Computed values

At the SevenNet-l3i5 (machine-learned potential) level, K2Cs2OI2 [I4/mmm] shows a c44 of 0.45 GPa and an isotropic Poisson ratio (VRH) of 0.366. According to N12, MoTi2Mg [P4/mmm] has a c44 of -13.88 GPa. According to PET-OMat-S (machine-learned potential), V2ZnN [R-3m] has a c44 of 71.86 GPa, an isotropic Poisson ratio (VRH) of 0.262, a longitudinal sound velocity vl (polycrystalline) of 6.229 km s⁻¹, a transverse wave speed cT in a polycrystalline solid of 3.535 km s⁻¹ and a θD from the mean sound velocity of 513.0 K. According to SevenNet-l3i5 (machine-learned potential), CuRu4Nb3 [I4/mmm] has a c44 of 62.62 GPa, an isotropic Poisson ratio (VRH) of 0.409, a longitudinal sound velocity vl (polycrystalline) of 5.376 km s⁻¹, a transverse wave speed cT in a polycrystalline solid of 2.111 km s⁻¹ and a θD from the mean sound velocity of 286.5 K.